Computed values

HSE06 gives K2TiBr4I2 (C2/m) (at a pressure of 1.5 GPa) a photon energy at which the absorption coefficient reaches 10 μm⁻¹ of 2.430 eV, a reflectance at 589 nm of 17.91 %, a refractive index n (λ = 589 nm) of 2.467, an optical extinction coefficient at a wavelength of 589 nm of 0.003, a refractive index n (λ = 193 nm) of 1.943 and an optical extinction coefficient at a wavelength of 193 nm of 0.515.
HSE06 predicts that BaInCuS3 (Cmcm) has a photon energy at which the absorption coefficient reaches 10 μm⁻¹ of 2.630 eV, a reflectance at 589 nm of 22.39 %, a refractive index n (λ = 589 nm) of 2.779, an optical extinction coefficient at a wavelength of 589 nm of 0.205, a refractive index n (λ = 193 nm) of 2.759 and an optical extinction coefficient at a wavelength of 193 nm of 1.622.
HSE06 gives Pb3ZnS4 (P-43m) (on the lattice of Pb3ZnSe4) a photon energy at which the absorption coefficient reaches 10 μm⁻¹ of 2.538 eV, a reflectance at 589 nm of 22.48 %, a refractive index n (λ = 589 nm) of 2.804, an optical extinction coefficient at a wavelength of 589 nm of 0.003, a refractive index n (λ = 193 nm) of 0.909 and an optical extinction coefficient at a wavelength of 193 nm of 1.678.
r²SCAN predicts that Mg3Al2P4 (C2/c) (at a pressure of 1.5 GPa) has a photon energy at which the absorption coefficient reaches 10 μm⁻¹ of 3.133 eV, a reflectance at 589 nm of 28.04 %, a refractive index n (λ = 589 nm) of 3.251, an optical extinction coefficient at a wavelength of 589 nm of 0.002, a refractive index n (λ = 193 nm) of 1.669 and an optical extinction coefficient at a wavelength of 193 nm of 2.885.
AM05 predicts that CsInSe (P4/nmm) has a photon energy at which the absorption coefficient reaches 10 μm⁻¹ of 1.983 eV, a reflectance at 589 nm of 30.63 %, a refractive index n (λ = 589 nm) of 3.383, an optical extinction coefficient at a wavelength of 589 nm of 0.545, a refractive index n (λ = 193 nm) of 1.252 and an optical extinction coefficient at a wavelength of 193 nm of 1.174.
HSE06 predicts that ordered Cs0.5K0.5GeSb (P3m1) has a photon energy at which the absorption coefficient reaches 10 μm⁻¹ of 1.741 eV, a reflectance at 589 nm of 36.85 %, a refractive index n (λ = 589 nm) of 3.777, an optical extinction coefficient at a wavelength of 589 nm of 1.052, a refractive index n (λ = 193 nm) of 0.900 and an optical extinction coefficient at a wavelength of 193 nm of 1.820.
HSE06 predicts that magnesium boronitride (P4/mmm) ((001) plane strained biaxially by +2%) has a photon energy at which the absorption coefficient reaches 10 μm⁻¹ of 4.604 eV, a reflectance at 589 nm of 12.45 %, a refractive index n (λ = 589 nm) of 2.090, an optical extinction coefficient at a wavelength of 589 nm of 0.032, a refractive index n (λ = 193 nm) of 2.370 and an optical extinction coefficient at a wavelength of 193 nm of 0.522.
PBEsol predicts that RbScGaF7 (Imma) has a photon energy at which the absorption coefficient reaches 10 μm⁻¹ of 6.146 eV, a reflectance at 589 nm of 5.372 %, a refractive index n (λ = 589 nm) of 1.603, an optical extinction coefficient at a wavelength of 589 nm of 0.000, a refractive index n (λ = 193 nm) of 1.955 and an optical extinction coefficient at a wavelength of 193 nm of 0.161.
r²SCAN+D3(BJ) gives FeO4 (C2/c) (at a pressure of 1.5 GPa) a photon energy at which the absorption coefficient reaches 10 μm⁻¹ of 1.204 eV, a reflectance at 589 nm of 39.61 %, a refractive index n (λ = 589 nm) of 2.420, an optical extinction coefficient at a wavelength of 589 nm of 2.082, a refractive index n (λ = 193 nm) of 1.226 and an optical extinction coefficient at a wavelength of 193 nm of 2.353.
DD-RSH-CAM predicts that ordered Sc0.125Al0.75Ga0.125N (P3m1) (uniaxially strained by +1.2% along [0001]) has a photon energy at which the absorption coefficient reaches 10 μm⁻¹ of 5.807 eV, a reflectance at 589 nm of 11.76 %, a refractive index n (λ = 589 nm) of 2.044, an optical extinction coefficient at a wavelength of 589 nm of 0.000, a refractive index n (λ = 193 nm) of 2.458 and an optical extinction coefficient at a wavelength of 193 nm of 0.353.
As measured, GeTe (R3m) has a refractive index of 6 (polycrystal, 298 K, zero-frequency limit, electronic part only). TASK predicts that cubic germanium(II) telluride has a photon energy at which the absorption coefficient reaches 10 μm⁻¹ of 0.508 eV, a reflectance at 589 nm of 77.52 %, a refractive index n (λ = 589 nm) of 3.231, an optical extinction coefficient at a wavelength of 589 nm of 6.292, a refractive index n (λ = 193 nm) of 0.554 and an optical extinction coefficient at a wavelength of 193 nm of 0.960.
HSE06 predicts that Ba2Y2O5 (C2/m) (in the unit cell of Ba2Sc2O5) has a photon energy at which the absorption coefficient reaches 10 μm⁻¹ of 5.910 eV, a reflectance at 589 nm of 10.40 %, a refractive index n (λ = 589 nm) of 1.952, an optical extinction coefficient at a wavelength of 589 nm of 0.000, a refractive index n (λ = 193 nm) of 2.528 and an optical extinction coefficient at a wavelength of 193 nm of 0.309.
N12 gives ordered Ga0.4Al0.6P (Cm) (uniaxially strained by -0.75% along [100]) a photon energy at which the absorption coefficient reaches 10 μm⁻¹ of 3.156 eV, a reflectance at 589 nm of 28.88 %, a refractive index n (λ = 589 nm) of 3.323, an optical extinction coefficient at a wavelength of 589 nm of 0.000, a refractive index n (λ = 193 nm) of 1.313 and an optical extinction coefficient at a wavelength of 193 nm of 2.833.
HLE17 gives SrZrTeO6 (P312) a photon energy at which the absorption coefficient reaches 10 μm⁻¹ of 4.353 eV, a reflectance at 589 nm of 9.425 %, a refractive index n (λ = 589 nm) of 1.886, an optical extinction coefficient at a wavelength of 589 nm of 0.000, a refractive index n (λ = 193 nm) of 2.020 and an optical extinction coefficient at a wavelength of 193 nm of 0.526.
PBEsol predicts that Ga2ZrO5 (Cmcm) has a photon energy at which the absorption coefficient reaches 10 μm⁻¹ of 4.590 eV, a reflectance at 589 nm of 13.26 %, a refractive index n (λ = 589 nm) of 2.146, an optical extinction coefficient at a wavelength of 589 nm of 0.000, a refractive index n (λ = 193 nm) of 2.087 and an optical extinction coefficient at a wavelength of 193 nm of 0.941.
DD-r²SCANH predicts that BaCdNH (P6_3mc) has a photon energy at which the absorption coefficient reaches 10 μm⁻¹ of 3.435 eV, a reflectance at 589 nm of 20.49 %, a refractive index n (λ = 589 nm) of 2.654, an optical extinction coefficient at a wavelength of 589 nm of 0.000, a refractive index n (λ = 193 nm) of 1.768 and an optical extinction coefficient at a wavelength of 193 nm of 1.285.
rSCAN predicts that ordered CuAl0.5Ga0.5Se2 (I-4) has a photon energy at which the absorption coefficient reaches 10 μm⁻¹ of 2.088 eV, a reflectance at 589 nm of 31.52 %, a refractive index n (λ = 589 nm) of 3.482, an optical extinction coefficient at a wavelength of 589 nm of 0.501, a refractive index n (λ = 193 nm) of 2.547 and an optical extinction coefficient at a wavelength of 193 nm of 1.821.
HSE06 gives K2PbSnGeTe4 (Cm) a photon energy at which the absorption coefficient reaches 10 μm⁻¹ of 1.621 eV, a reflectance at 589 nm of 38.49 %, a refractive index n (λ = 589 nm) of 3.862, an optical extinction coefficient at a wavelength of 589 nm of 1.215, a refractive index n (λ = 193 nm) of 1.086 and an optical extinction coefficient at a wavelength of 193 nm of 1.765.
r²SCAN gives Rb4TaNb3N8 (P-4) (on the lattice of K4TaNb3N8) a photon energy at which the absorption coefficient reaches 10 μm⁻¹ of 2.909 eV, a reflectance at 589 nm of 21.84 %, a refractive index n (λ = 589 nm) of 2.755, an optical extinction coefficient at a wavelength of 589 nm of 0.000, a refractive index n (λ = 193 nm) of 2.187 and an optical extinction coefficient at a wavelength of 193 nm of 1.158.
DD-r²SCANH gives Rb2TeO2F4 (I4/m) (-2.25% uniaxial strain along [100], other dimensions held) a photon energy at which the absorption coefficient reaches 10 μm⁻¹ of 9.600 eV, a reflectance at 589 nm of 2.925 %, a refractive index n (λ = 589 nm) of 1.413, an optical extinction coefficient at a wavelength of 589 nm of 0.000, a refractive index n (λ = 193 nm) of 1.470 and an optical extinction coefficient at a wavelength of 193 nm of 0.000.
In experiments on PbS (Fm-3m) at ambient pressure, the refractive index is 4.29 (at 619.9 nm). HSE06 predicts that lead monosulfide (Cmcm) (at a pressure of 4 GPa) has a photon energy at which the absorption coefficient reaches 10 μm⁻¹ of 2.170 eV, a reflectance at 589 nm of 41.71 %, a refractive index n (λ = 589 nm) of 4.614, a refractive index n (λ = 193 nm) of 1.278 and an optical extinction coefficient at a wavelength of 193 nm of 2.216.
TM gives ordered In0.5Ga0.5Cl3 (C2) a photon energy at which the absorption coefficient reaches 10 μm⁻¹ of 4.504 eV, a reflectance at 589 nm of 10.59 %, a refractive index n (λ = 589 nm) of 1.964, an optical extinction coefficient at a wavelength of 589 nm of 0.000, a refractive index n (λ = 193 nm) of 2.276 and an optical extinction coefficient at a wavelength of 193 nm of 0.500.
MGGAC gives SnSi5N8 (Pm) a photon energy at which the absorption coefficient reaches 10 μm⁻¹ of 5.374 eV, a reflectance at 589 nm of 11.23 %, a refractive index n (λ = 589 nm) of 2.008, an optical extinction coefficient at a wavelength of 589 nm of 0.000, a refractive index n (λ = 193 nm) of 2.417 and an optical extinction coefficient at a wavelength of 193 nm of 0.308.
PBEsol gives CaBi2GeO6 (R3) a photon energy at which the absorption coefficient reaches 10 μm⁻¹ of 3.150 eV, a reflectance at 589 nm of 21.00 %, a refractive index n (λ = 589 nm) of 2.692, an optical extinction coefficient at a wavelength of 589 nm of 0.000, a refractive index n (λ = 193 nm) of 1.836 and an optical extinction coefficient at a wavelength of 193 nm of 1.628.
PBE0 gives LiNbO3-type ZnGeO3 (R3c) a photon energy at which the absorption coefficient reaches 10 μm⁻¹ of 5.561 eV, a reflectance at 589 nm of 9.844 %, a refractive index n (λ = 589 nm) of 1.914, an optical extinction coefficient at a wavelength of 589 nm of 0.000, a refractive index n (λ = 193 nm) of 2.166 and an optical extinction coefficient at a wavelength of 193 nm of 0.264.
PBEsol predicts that GeZrF6 (Cmme) has a photon energy at which the absorption coefficient reaches 10 μm⁻¹ of 5.307 eV, a reflectance at 589 nm of 8.424 %, a refractive index n (λ = 589 nm) of 1.818, an optical extinction coefficient at a wavelength of 589 nm of 0.000, a refractive index n (λ = 193 nm) of 1.802 and an optical extinction coefficient at a wavelength of 193 nm of 0.546.
GW (G₀W₀@PBE) predicts that La2ScAlO6 (R-3) has a photon energy at which the absorption coefficient reaches 10 μm⁻¹ of 7.435 eV, a reflectance at 589 nm of 10.80 %, a refractive index n (λ = 589 nm) of 1.979, an optical extinction coefficient at a wavelength of 589 nm of 0.000, a refractive index n (λ = 193 nm) of 2.344 and an optical extinction coefficient at a wavelength of 193 nm of 0.000.
PBE0 predicts that TiRuFeGe (F-43m) has a photon energy at which the absorption coefficient reaches 10 μm⁻¹ of 2.296 eV, a reflectance at 589 nm of 44.94 %, a refractive index n (λ = 589 nm) of 5.064, an optical extinction coefficient at a wavelength of 589 nm of 0.114, a refractive index n (λ = 193 nm) of 2.333 and an optical extinction coefficient at a wavelength of 193 nm of 3.503.
HSE06 predicts that cadmium diarsenide (I4_122) ((110) plane strained biaxially by +2%) has a photon energy at which the absorption coefficient reaches 10 μm⁻¹ of 2.114 eV, a reflectance at 589 nm of 37.07 %, a refractive index n (λ = 589 nm) of 4.058, an optical extinction coefficient at a wavelength of 589 nm of 0.458, a refractive index n (λ = 193 nm) of 1.437 and an optical extinction coefficient at a wavelength of 193 nm of 2.222.
MVS gives In2B2Al3As7 (R3m) (remark: doubtful: so small a gap may close between the k-points) a photon energy at which the absorption coefficient reaches 10 μm⁻¹ of 2.677 eV, a reflectance at 589 nm of 28.44 %, a refractive index n (λ = 589 nm) of 3.272, an optical extinction coefficient at a wavelength of 589 nm of 0.200, a refractive index n (λ = 193 nm) of 1.754 and an optical extinction coefficient at a wavelength of 193 nm of 2.785.
PBE0 predicts that ordered Ba0.5Sr0.5TlI3 (R3) has a photon energy at which the absorption coefficient reaches 10 μm⁻¹ of 5.192 eV, a reflectance at 589 nm of 10.05 %, a refractive index n (λ = 589 nm) of 1.928, an optical extinction coefficient at a wavelength of 589 nm of 0.000, a refractive index n (λ = 193 nm) of 2.241 and an optical extinction coefficient at a wavelength of 193 nm of 1.479.
DD-PBE0 gives C2H3AgClN (P2_1/m) a photon energy at which the absorption coefficient reaches 10 μm⁻¹ of 5.998 eV, a reflectance at 589 nm of 7.310 %, a refractive index n (λ = 589 nm) of 1.741, an optical extinction coefficient at a wavelength of 589 nm of 0.000, a refractive index n (λ = 193 nm) of 2.097 and an optical extinction coefficient at a wavelength of 193 nm of 0.406.